crystal  space group  case  theory  remark  result
monoclinic HfO2  -  substitutional Re impurity at the Hf site (Re(Hf)), in its lowest form at each charge  r2SCAN  the supercell may bias an open shell's anisotropy; not checked against measurements  lowest principal value of the elastic dipole tensor for q = -1, E_F = E_VBM (positive = expansive) -4.5 eV; intermediate principal component of the defect elastic dipole in charge state -1, Fermi energy at the valence-band maximum, positive for a defect that expands the host 2.5 eV; maximum principal elastic dipole, charge -1, E_F − E_VBM = 0 (positive for expansion) 6.0 eV
diamond cubic Si  -  interstitial Hf (Hf(i)), in its lowest form at each charge  HSE06  the spin is unsure  lowest principal elastic dipole moment at charge 0 (positive sign: defect expands the lattice) 6.7 eV; middle principal value of the elastic dipole tensor P_ij at q = 0 (positive = expands the crystal) 7.0 eV; highest principal component of the elastic dipole tensor, P_max (charge state 0, positive for expansion of the host) 7.0 eV
monoclinic ZrO2  -  interstitial C (C(i)), in its lowest form at each charge  DD-r2SCAN  not checked against measurements  lowest principal value of the elastic dipole tensor for q = +2, E_F = E_VBM (positive = expansive) 3.2 eV; intermediate principal component of the defect elastic dipole in charge state +2, Fermi energy at the valence-band maximum, positive for a defect that expands the host 7.3 eV; maximum principal elastic dipole, charge +2, E_F − E_VBM = 0 (positive for expansion) 12.5 eV
4H-SiC  P63mc  B on C's site next to N on C's site, in its lowest form at each charge  HSE06  not checked against measurements  lowest principal value of the elastic dipole tensor for q = +1, E_F = E_VBM (positive = expansive) -2.2 eV; intermediate principal component of the defect elastic dipole in charge state +1, Fermi energy at the valence-band maximum, positive for a defect that expands the host 2.7 eV; maximum principal elastic dipole, charge +1, E_F − E_VBM = 0 (positive for expansion) 7.8 eV
alpha-GaN  -  F–Mg defect pair (F(i)–Mg(Ga)), in its lowest form at each charge  DD-r2SCAN  not checked against measurements  lowest principal value of the elastic dipole tensor for q = -1, E_F = E_VBM (positive = expansive) 12.4 eV; intermediate principal component of the defect elastic dipole in charge state -1, Fermi energy at the valence-band maximum, positive for a defect that expands the host 14.9 eV; maximum principal elastic dipole, charge -1, E_F − E_VBM = 0 (positive for expansion) 20.1 eV
monoclinic Ga2O3  -  O–Al defect pair (O(i)–Al(Ga)), in its lowest form at each charge  HSE06  the supercell may bias an open shell's anisotropy; not checked against measurements  lowest principal value of the elastic dipole tensor for q = +1, E_F = E_VBM (positive = expansive) 4.1 eV; intermediate principal component of the defect elastic dipole in charge state +1, Fermi energy at the valence-band maximum, positive for a defect that expands the host 6.3 eV; maximum principal elastic dipole, charge +1, E_F − E_VBM = 0 (positive for expansion) 11.0 eV
alpha-Al2O3  -  substitutional C impurity at the O site (C(O)), in its lowest form at each charge  r2SCAN  the supercell may bias an open shell's anisotropy; not checked against measurements  lowest principal value of the elastic dipole tensor for q = -1, E_F = E_VBM (positive = expansive) 2.9 eV; intermediate principal component of the defect elastic dipole in charge state -1, Fermi energy at the valence-band maximum, positive for a defect that expands the host 14.9 eV; maximum principal elastic dipole, charge -1, E_F − E_VBM = 0 (positive for expansion) 15.9 eV
wurtzite AlN  -  substitutional Hg impurity at the Al site (Hg(Al)), in its lowest form at each charge  r2SCAN  not checked against measurements  lowest principal elastic dipole moment at charge 0 (positive sign: defect expands the lattice) 11.9 eV; middle principal value of the elastic dipole tensor P_ij at q = 0 (positive = expands the crystal) 16.2 eV; highest principal component of the elastic dipole tensor, P_max (charge state 0, positive for expansion of the host) 16.2 eV
HfSiO4  I41/amd  substitutional Zn impurity at the Hf site (Zn(Hf)), in its lowest form at each charge  r2SCAN  not checked against measurements  lowest principal elastic dipole moment at charge 0 (positive sign: defect expands the lattice) -3.4 eV; middle principal value of the elastic dipole tensor P_ij at q = 0 (positive = expands the crystal) 4.9 eV; highest principal component of the elastic dipole tensor, P_max (charge state 0, positive for expansion of the host) 10.4 eV
InGaZnO4 (indium gallium zinc oxide)  P2/m  substitutional Os impurity at the Ga site (Os(Ga)), with its cations ordered, in its lowest form at each charge  r2SCAN  the spin is unsure; not checked against measurements  lowest principal value of the elastic dipole tensor for q = +1, E_F = E_VBM (positive = expansive) 5.7 eV; intermediate principal component of the defect elastic dipole in charge state +1, Fermi energy at the valence-band maximum, positive for a defect that expands the host 5.8 eV; maximum principal elastic dipole, charge +1, E_F − E_VBM = 0 (positive for expansion) 10.4 eV
beta-Si3N4  P63/m  interstitial B, in the lowest form on its migration path  HSE06  not checked against measurements  lowest principal value of the elastic dipole tensor for q = +1, E_F = E_VBM (positive = expansive) 3.7 eV; intermediate principal component of the defect elastic dipole in charge state +1, Fermi energy at the valence-band maximum, positive for a defect that expands the host 5.7 eV; maximum principal elastic dipole, charge +1, E_F − E_VBM = 0 (positive for expansion) 21.1 eV
bixbyite In2O3  Ia-3  interstitial S, in the lowest form on its migration path  r2SCAN  a rival form or path lies close; not checked against measurements  lowest principal value of the elastic dipole tensor for q = +2, E_F = E_VBM (positive = expansive) 14.0 eV; intermediate principal component of the defect elastic dipole in charge state +2, Fermi energy at the valence-band maximum, positive for a defect that expands the host 22.8 eV; maximum principal elastic dipole, charge +2, E_F − E_VBM = 0 (positive for expansion) 27.8 eV